DFT results

Ru (P6_3/mmc, hexagonal), step kink (close-packed steps, A/B alternating) on the (0001) surface, averaged over type A and type B step edges, derived from high-index (-1 4 -3 25) without reconstruction, 9.4 Å between kinks, terraces of width 8.3 Å by r²SCAN+rVV10 on rescaled PBEsol geometries (remark: this method missed its lab check) => estimated mean separation of thermally excited kinks (25 °C, independent-kink approximation) 36000 nm
Cu (Fm-3m, cubic), kink in a close-packed, triangular-microfaceted step of type B bounding the (111) terrace, non-reconstructed (13 15 7) vicinal model, 8.8 Å between kinks, 7.3 Å terraces by DFT-PBEsol (remark: the same calculation in r2SCAN+rVV10 missed its lab check; not converged with the slab's thickness or the k-mesh) => estimated mean separation of thermally excited kinks (25 °C, independent-kink approximation) 48 nm